DFT results

O₃ on fluorinated wurtzite ZnO(101̄0), surface F density 11.9 × 10¹⁴ cm⁻², molecular adsorbate, areal density 0.75 nm⁻² by r2SCAN+rVV10 (remark: the surface is metastable, as it has a lower form) → adsorption-induced deformation energy of the surface 0.19 eV, deformation energy of the adsorbate 0.01 eV, adsorbate-surface interaction energy relative to the deformed fragments -0.82 eV, nonlocal dispersion component of E_ads -0.23 eV, change in zero-point energy upon adsorption 0.05 eV, maximum adsorbate vibrational wavenumber (harmonic approximation) 1176 cm⁻¹